Calculated properties

Calculations on the gas-phase dissociative electron attachment e⁻ + LaCl2(NHtBu) → LaCl2⁻ + NHtBu with PBE0-D3(BJ)//ωB97X-D3(BJ) (remark: not checked against measurements) yield a thermochemical threshold E_th(0 K) of 2.76 eV.
With rev-vdW-DF2 on r²SCAN+rVV10 geometries, we obtain for the reaction B-N + CH3OH → B-OCH3 + H-N of one molecule with one B-N bond in amorphous SiBCN with 8% H (modelled as Si28B24N54C8H10) (at one 1.45 Å bond picked for a low transition state, with the attacked B bonded to 3 N, and the leaving N to 1 H and 2 B at angles of 104° and 118° to the bond) (remark: not checked against measurements; the glass is a bond-switching model; this glass's gap and easiest reactions may be those of defects) an encounter complex energy relative to the infinitely separated molecule and glass of -0.74 eV.
With r²SCAN+rVV10, we obtain for the surface obtained by adsorbing 7.8 HCl per nm² on the bare (101) face of anatase TiO2 (surface area of 1.16 nm² per cell) (remark: a rebuilt layer, which a real surface needn't reach; from a provisional projection) a pre-modification mean ICOHP of the back bonds to O that survive, at surface Ti that becomes bonded to 1 added Cl of -4.61 eV and an ICOHP_avg,after of retained Ti–O back bonds for surface Ti coordinated by 1 added Cl of -4.05 eV.
With r²SCAN+rVV10 on rescaled r²SCAN geometries, we obtain for B at a vacancy trap on the Ta sublattice of TaSi2 (tantalum disilicide) (P6_222, no. 180) (B coordination: 4 Si, incl. E_f(V_Ta) vs. elemental Ta, B source: B2H6, H2 released) (remark: not checked against measurements) an E_sol (no ZPE) of 4.41 eV and an energy of dissolution (r2SCAN ZPVE included) of 4.08 eV.